## Mn2Ni2SiSb (I-42d)
DFT (r2SCAN) results
energy above competing phases: 134 meV/atom
states at Fermi level: 0.38 per eV per atom

## Y2Cu3O6 (P6/mmm)
r2SCAN+U results
shear modulus: 29 GPa
Young's modulus: 78 GPa